First-principles data

- Mg$_3$Pd$_4$Bi (Im$\bar{3}$m): r2SCAN meta-GGA incompressibility 104 GPa
- Zn3BeTe4 (P-43m): HSE06 hybrid DFT a-axis lattice thermal conductivity at room temperature (BTE, HSE06) 15.04 W/m-K, HSE06 phonon thermal conductivity in the b direction at room temperature from Boltzmann transport theory 15.04 W/m-K, lattice thermal cond. κ$_{latt}$ ∥ c (T = 300 K, HSE06, Boltzmann eq.) 15.04 W/m-K, phonon MFP at 50% of cumulative κ$_L$ at room temperature from the HSE06 Boltzmann transport equation 203.5 nm, average lattice thermal conductivity without isotope scattering at room temperature from the Boltzmann transport equation using HSE06 15.84 W/m-K, relative contribution of four-phonon processes to the scattering of heat-carrying modes at room temperature, from the Boltzmann transport equation with HSE06 14.1 %
- russellite bismuth tungstate: Boltzmann equation in the hybrid HSE06 off-diagonal fraction κ$_{OD}$/κ$_L$ at room temperature from phonon Boltzmann transport at the HSE06 level 26.20 %, lattice thermal conductivity anisotropy ratio κ$_{max}$/κ$_{min}$ at room temperature (BTE, HSE06) 2.10, phonon thermal conductivity κ$_{ph}$ in the direction where it is lowest, from the Boltzmann equation with HSE06 at room temperature 1.16 W/m-K, average phonon broadening relative to mode frequency at room temperature from the BTE with the HSE06 hybrid functional 4.14 %, orientation-averaged phonon thermal conductivity at room temperature calculated with the HSE06 hybrid functional 1.93 W/m-K
- Zn2GeSe4 (I-42m), (102) surface: r2SCAN meta-GGA surface energy σ 0.46 J/m^2
- SrMgCoN$_2$ (C2/m), temperature: 600: r2SCAN meta-GGA r2SCAN BTE 4ph share of heat-carrying phonon scattering at T = 600 K 9.9 %, κ-weighted median phonon MFP (r2SCAN, BTE, 600 K) 22.7 nm
- Ba2PtGe3 (P6/mmm), spin-orbit: if heavy: the bands' velocities (r²SCAN, with PBEsol's spin-orbit correction) plasma frequency (r2SCAN, with any SOC correction) 2.28 eV
- Pd$_2$Ag (Immm): r2SCAN meta-GGA ΔE$_f$ -0.03 eV atom⁻¹
- Y$_3$GaS$_2$ (C2/m), temperature: 300: r2SCAN meta-GGA (remark: without scattering by electrons; metallic, and in good metals electrons carry most of the heat; the lattice part leaves out scattering by electrons, so may be too high) largest eigenvalue of κ$_{lat}$ (r2SCAN, phonon BTE, T = 300 K) 8.93 W/m-K, direction-averaged phonon thermal conductivity of the isotopically pure crystal at room temperature from the Boltzmann transport equation with r2SCAN 7.94 W/m-K, lattice thermal conductivity κ$_a$ at room temperature from r2SCAN BTE calculations 8.42 W/m-K, κ$_{lat}$,b (300 K, BTE, r2SCAN) 6.81 W/m-K, c-axis lattice thermal conductivity at room temperature from the Boltzmann transport equation with r2SCAN 8.77 W/m-K
- BaNb$_5$O$_8$ (P4/m): Meep, on r²SCAN extinction ratio of the wire-grid polariser at a wavelength of 365 nm 12.5 dB, transmittance of the wire-grid polariser at a wavelength of 365 nm 70 %
- Cu$_2$InGaTe$_4$ (I$\bar{4}$), start: r²SCAN, carriers: electrons: G0W0 from r²SCAN, with spin-orbit coupling where it matters, averaged at 300 K, over all directions average electron effective mass m$_e$* from G0W0 0.07 m_e
- chalcopyrite BeSiAs$_2$: r²SCAN+rVV10 largest eigenvalue of κ$_{lat}$ (r2SCAN, phonon BTE, T = 300 K) 129.45 W/m-K, Δκ$_L$/κ$_L$ from natural to isotopically pure composition (r2SCAN+vdW, 300 K) 0.94 %
- ZnIn2GeN4 (I-42m): Boltzmann equation in r²SCAN r2SCAN BTE lattice thermal conductivity at room temperature, averaged over x, y and z 38.95 W/m-K, lowest principal lattice thermal conductivity at room temperature from the phonon Boltzmann equation with r2SCAN force constants 38.94 W/m-K, r2SCAN Boltzmann-transport lattice thermal conductivity anisotropy (highest/lowest direction) at room temperature 1.00, r2SCAN BTE mode-averaged phonon linewidth normalized by frequency at room temperature 0.76 %, fraction of the phonon thermal conductivity carried by interband tunneling at room temperature (r2SCAN BTE) 0.37 %
- ScV2O6 (P21/c): r²SCAN+U shear modulus μ 67 GPa, modulus of elasticity 176 GPa
- InHf$_4$N$_3$ (P$\bar{6}$m2): r2SCAN meta-GGA density ρ 12.71 g/cm^3, energy above the lowest-energy combination of other phases 59 meV per atom, cohesive energy 6.74 eV atom⁻¹, total density of states (TDOS) at E$_F$ 0.12 per eV per atom
- BaP$_2$ (P2$_1$/c): HSE06 hybrid DFT calculated direct gap E$_g$^dir 1.15 eV
- Ti$_3$GaC (Cmcm): r2SCAN meta-GGA incompressibility 157 GPa